Computed values

1. 3R-AgNiO2 (R-3m), (10-11) surface, ending in O over Ni: DFT (r2SCAN) work function 6.88 eV
2. AgCuGeHgTe₄(0 0 1) surface (I4̄), outermost layer 2 Te, subsurface AgCu: r2SCAN+rVV10 work function 5.24 eV